Computed values

At the r²SCAN level, Al4Ge3 (P-4m2) (spin-paired calculation) shows a mean atomic volume of 19.9 A^3/atom.
According to r2SCAN+U+rVV10, F7MoSe (P-3m1) (remark: the magnetic order is undecided) has a net spin moment of 0.01 μ_B/atom.
At the r²SCAN level, a (001)-oriented CuHgPd2 surface (P4/mmm) shows a surface energy per unit area of 1.19 J m-2.
At the r2SCAN+rVV10 level, NpPd2Sb (Pnma) shows a mean atomic volume of 20.3 A^3/atom.
At the GGA-PBEsol level, Ca2CoPd2Si (C2/m) shows a modulus of rigidity of 49 GPa and an elastic modulus of 127 GPa.
At the r²SCAN level, NbTi2Zr (F-43m) shows a density of 6.10 g/cc, a decomposition energy ΔEd (compound minus competing phases) of 103 meV per atom, a cohesive energy (E_coh) of 5.27 eV atom⁻¹ and a density of states at the Fermi energy of 1.43 per eV per atom.
At the r2SCAN+U+rVV10 level, Bi2O4V (P1) shows a formation enthalpy of -1.70 eV atom⁻¹.
At the mBJ level, Ge2K2LiRbSi2 (Pnma) shows a theoretical TB-mBJ direct–fundamental bandgap difference ΔEg of 0.02 eV.
According to r2SCAN+rVV10, Mg3NTe2 (C2/m) has a mean atomic volume of 23.7 A^3/atom.
At the HSE level, FeO4RbSi (C2) shows a theoretical energy band gap of 3.86 eV.
According to r²SCAN, AgF6FeRb (Imma) has a theoretical energy band gap of 0.69 eV.
At the r²SCAN level, CaCoN (P4_2/mmc) shows a density of 4.20 g/cc and a cohesive energy (E_coh) of 4.58 eV atom⁻¹.